{"compound": "HgO (mercury oxide)", "space_group": "C2/c", "system": "substitutional Ag impurity at the Hg site, 1 in 18", "method": "rVV10", "remark": "doubtful: it relaxed to a cell whose proportions differ from the given one's by over 8%", "net spin magnetization integrated over the cell [Bohr magnetons]": 1, "largest on-site spin moment [Bohr magnetons]": 0.347}
{"compound": "Ag₄Al", "space_group": "C2/m", "system": "substitutional Au impurity at the Ag site, 1 in 24", "method": "mBEEF", "remark": "doubtful: it includes the strain energy of another functional's geometry", "substitution energy [eV]": -0.43}
{"compound": "AgInTeSe", "space_group": "I212121", "method": "GGA-PBEsol", "K_0 [GPa]": 48}
{"compound": "TaIr", "space_group": "Pmma", "system": "(0 0 1) slab, 4.8 Å film", "method": "r²SCAN", "near-Fermi-level density of states (DOS, window half-width ≈ 0.4 eV) [states/eV per atom]": 0.697}
{"compound": "TiMn₂Sb", "space_group": "Fm3̄m", "method": "PET-OMat-S (machine-learned potential)", "remark": "without LO-TO splitting", "highest-frequency Γ mode without LO–TO splitting [cm-1]": 240}
{"compound": "CaLa₂Zn", "space_group": "Immm", "system": "neutral Ca-on-La antisite, 36-atom cell", "method": "r²SCAN", "near-Fermi-level density of states (DOS, window half-width ≈ 0.4 eV) [states/eV per atom]": 1.002}
{"compound": "NbAu2", "space_group": "I4/mmm", "method": "PET-OMat-S (machine-learned potential)", "K_0 [GPa]": 149}
{"compound": "Ti₄TaRu₃Al₂", "space_group": "P4mm", "system": "neutral vacancy on the Ti sublattice (site 4 of 4), 40-atom cell", "method": "BEEF-vdW", "near-Fermi-level density of states (DOS, window half-width ≈ 0.4 eV) [states/eV per atom]": 0.824}
{"compound": "LaBiRu₂O₆", "space_group": "Imm2", "method": "PBEsol+DMFT", "maximum long-time d-shell magnetic moment in the paramagnetic phase [Bohr magnetons]": 0.669, "maximum instantaneous local moment of a d shell [Bohr magnetons]": 1.386}
{"compound": "Zn₃S₂Se", "space_group": "P3m1", "system": "substitutional Bi impurity at the Se site, 1 in 4", "method": "GGA-PBEsol", "substitution energy [eV]": 2.89}
{"compound": "Sr2V2O7", "space_group": "C2/m", "method": "mBEEF", "remark": "doubtful: it includes the strain energy of another functional's geometry", "E_form [eV/atom]": -3.05}
{"compound": "L12 TaIr3", "space_group": "Pm-3m", "system": "W substituting for Ta, 1 in 8", "method": "PET-OMat-S (machine-learned potential)", "substitution energy [eV]": 1.45}
{"compound": "Fe₃Ni₅", "space_group": "Cmmm", "method": "HSE06", "calculated band gap E_g [eV]": 0.00}
{"compound": "wurtsalt ZnZrN₂", "system": "substitutional P impurity at the N site (6-fold site), 1 in 18", "method": "evGW@r2SCAN", "calculated maximum gap around the Fermi energy [eV]": 2.608, "calculated gap between the highest occupied and lowest unoccupied levels [eV]": 2.608}
{"compound": "TaSi3Ge4", "space_group": "P-43m", "method": "vdW-DF", "E_form [eV/atom]": 0.40}
{"compound": "NbVB", "space_group": "I4/mmm", "system": "(0 0 1) slab, 19.5 Å film", "method": "HSE06", "electron work function [eV]": 3.39}
{"compound": "Ta₂WO₆", "space_group": "P4₂/mnm", "system": "(0 0 1) slab, 4.2 Å film", "method": "GGA-PBEsol", "electron work function [eV]": 3.14}
{"compound": "MgScIr₄Ga₂", "space_group": "P4/mmm", "method": "MACE-MPA-0 (machine-learned potential)", "G_VRH [GPa]": 83.28, "Young's modulus (Voigt–Reuss–Hill average) [GPa]": 220.2, "C11 [GPa]": 330.1, "C12 [GPa]": 120.8, "C13 [GPa]": 168.2, "C33 [GPa]": 280.9}
{"compound": "SrI₂ (strontium diiodide)", "space_group": "Pbca", "system": "(0 1 0) slab, 15.2 Å film", "method": "PBEsol+D3(BJ)", "CBM depth below vacuum [eV]": 2.52}
{"compound": "YCu4", "space_group": "I4/mmm", "system": "(001) surface, 6.7 Å film", "method": "r2SCAN+D3(BJ)-ATM", "calculated band gap E_g [eV]": 0.00}
{"compound": "Ag₆TeO₈", "space_group": "R3̄", "method": "r²SCAN", "near-Fermi-level density of states (DOS, window half-width ≈ 0.4 eV) [states/eV per atom]": 0.365}
{"compound": "Ba₂FeBiO₆", "space_group": "Fm3̄m", "system": "(1 1 0) slab, 8.7 Å film", "method": "r2SCAN+rVV10", "remark": "not the ground state", "CBM depth below vacuum [eV]": 4.13}
{"compound": "Ca₂MnBiO₆", "space_group": "C2/m", "system": "(0 1 0) slab, 5.6 Å film", "method": "GGA-PBEsol", "remark": "not the ground state", "surface energy σ [J/m^2]": 0.54}
{"compound": "ordered Mg₀.₁₂₅Zn₀.₈₇₅O", "space_group": "C2", "system": "neutral vacancy on the Zn sublattice (site 4 of 4), 32-atom cell, from the pure elements", "method": "GGA-PBEsol", "formation energy E_f [eV]": 5.69}